Simulation summary

With collision-limit rate theory on PBE0-D3(BJ)//ωB97X-D3(BJ), we obtain for the gas-phase proton-transfer reaction ScH2Cl + H2 → ScH3 + HCl (remark: the same calculation in ωB97M-V missed its lab check on rates; no saddle was found, and the real rate may be far lower) an upper bound on log10 k_HPL at 100 °C (k in cm³/molecule/s) of -39.5, an upper bound on log10 k_HPL at 200 °C (k in cm³/molecule/s) of -33.0, an upper bound on log10 k_HPL at 300 °C (k in cm³/molecule/s) of -28.8 and an upper bound on log10 k_HPL at 400 °C (k in cm³/molecule/s) of -25.8. Calculations on N in place of O at the 180° domain wall on (010) in polar orthorhombic (Pca21) HfO2 (with the tetragonal pattern kept and the polar layers in register, at -2% biaxial strain across the polar axis, charge -1, defect at (0.25, 0.75, 0.25) of the non-polar parent's cell, 3-fold O site, one defect per 52 Å² of wall, wall moving with oxygen staying in its cation tetrahedron) with LDA on r2SCAN+rVV10 geometries (remark: not checked against measurements; the wall slides freely from some places; uncorrected for its images' field, which can attract the wall) yield a ΔE_barrier for the DW to pass the defect, overall, easier direction of 0.572 eV and an overall barrier to wall passage through the defect, higher-barrier direction of 0.576 eV. Calculations on one Zr atom filling a single Si vacancy 2.5 Å beneath the Ni/Si-terminated (111) facet of NiSi (indexed with b < a < c) with rev-vdW-DF2 (remark: a whole plane shifted sideways, so it may depend on the slab's size) yield a Zr height above the topmost atoms of the clean surface of -1.91 Å, a deviation of the zirconium atom from the regular lattice position of 0.59 Å, a shortest d(Zr–Ni) of 2.44 Å, a shortest d(Zr–Si) of 2.76 Å, a Bader charge on Zr of 1.48 e and a greatest distance moved by a host atom of 0.84 Å. With r2SCAN with a full core hole, we obtain for an O atom (neighbours Zn at 2.17 Å (which has 5 O), In at 2.27 Å (5 O), In at 2.28 Å (5 O), In at 2.30 Å (5 O), In at 2.31 Å (6 O); 2.33 Å from the defect) at an O vacancy (charge 0; the missing O was bonded to 3 In; nearest metals In at 1.7 Å, In at 2.3 Å, In at 2.5 Å, In at 3.0 Å and In at 3.2 Å) in amorphous In-Zn-O with In:Zn = 2:1 (remark: such values missed their lab check; a learned potential made the glass; the structure isn't a minimum in HSE06) an O K-edge absorption onset shift relative to the same atom without the defect of -0.23 eV and an O K-edge NEXAFS centroid shift referenced to the same atom without the defect of -0.10 eV. Calculations on a pair made of Ga incorporated on the Zr sublattice and Si incorporated on the Zr sublattice in monoclinic zirconium dioxide (q = -1, point group C1) with PBEsol at r2SCAN's lattice yield an average distance between the defect Si atom and 4 neighboring O atoms of 1.672 Å. Calculations on a pair made of Ga incorporated on the Hf sublattice and an O monovacancy in ordered Hf0.5Zr0.5O2 (Pc) (polar orthorhombic phase, Hf and Zr in alternate (001) planes, charge +2, spin 1/2, on the O site with 2 Hf and 1 Zr at a mean 2.11 Å, about C1 symmetry, nucleus: Zr with 7 O at 2.02 to 2.32 Å, 2.32 Å from the atom with the most spin) with PBEsol on HSE06 geometries yield a ⁹¹Zr nuclear quadrupole coupling constant (NQCC) of -34.1 MHz and an atomic spin population (Voronoi partitioning) of -0.009 electrons. Calculations on interstitial O near the interface of amorphous Al2O3 on amorphous SiO2 (0.7 Å into the amorphous SiO2 from interface 2, bonded to 1 Al + 1 Si at charge +1, bonded to 1 Al + 1 Si at charge -2) with r²SCAN (remark: one site in one model; one charge is only metastable; the defect moves or rebonds away from this site; the same calculation in HSE06 missed its lab check) yield an ε(+1/0) − E_VBM, a-Al2O3 of -0.66 eV. Calculations on Mo on Al's site near the interface of amorphous Al2O3 on monolayer MoS2 (5.0 Å into the amorphous Al2O3 from interface 1, at a site bonded to 4 O) with r2SCAN+rVV10 (remark: one site in one model; includes a wider rearrangement of the stack; not converged with the cell's size; the same calculation in HSE06 missed its lab check) yield an effective U for charge state +2 of 1.28 eV. Calculations on the V_Al–B complex in Ta2AlC (P63/mmc) with r2SCAN+rVV10 on rescaled r2SCAN geometries (remark: not checked against measurements; the lowest interstitial has a host atom off its site, which may take a high barrier to reach; in the undisturbed crystal it would dissolve less, bind to vacancies more strongly and perhaps move faster) yield a base-10 logarithm of the number of vacancies per host atom needed to bind half of the boron atoms at 100 °C of -20.5, a base-10 logarithm of the number of vacancies per host atom needed to bind half of the boron atoms at 400 °C of -12.0 and a base-10 logarithm of the number of vacancies per host atom needed to bind half of the boron atoms at 800 °C of -8.1. With r²SCAN, we obtain for indium(III) arsenide (InAs) (F-43m) (equitriaxial tensile stress state) a strain energy at 0.8% mean linear strain of 2.9 meV atom⁻¹, a strain energy at 2% mean linear strain of 17.1 meV atom⁻¹, a strain energy at 4% mean linear strain of 63.7 meV atom⁻¹, a strain energy at 6% mean linear strain of 133.5 meV atom⁻¹, a strain energy at 8% mean linear strain of 221.1 meV atom⁻¹ and a strain energy at 10% mean linear strain of 322.4 meV atom⁻¹. Calculations on a C atom (in a molecule with no bond to the surface; bonded to 3 H and C) of intact adsorbed (1,3-cyclohexadiene)(methylcyclopentadienyl)iridium on silanol-terminated SiO2 (α-cristobalite, (101) face) with 4.9 single ≡Si–OH sites per nm² (surface concentration Γ = 0.61 nm⁻²) with PBEsol ΔSCF on r2SCAN+rVV10 geometries (remark: not checked against measurements) yield a core-level C 1s binding-energy shift (relative to C bonded to 3 H and C in gaseous Ir(MeCp)(chd)) of -0.32 eV. Calculations on an O atom (bonded to 2 In and 1 Zn; 3.92 Å from the defect) at an O vacancy with one H 2.2 Å away (charge -1; as H on metal; the missing O was bonded to 1 In and 3 Zn; the metals nearest to the vacant site are Zn at 1.5 Å, In at 1.9 Å, Zn at 2.4 Å, Zn at 2.5 Å and Zn at 3.7 Å) in amorphous In-Ga-Zn oxide (In:Ga:Zn = 2:1:2) with r²SCAN (remark: such values missed their lab check; a learned potential made the glass; metals trap two of the electrons, and in HSE06 such forms are almost never as stable as charge +1) yield a ¹⁷O QCC (C_Q) of 6.31 MHz and a η_Q of 0.62.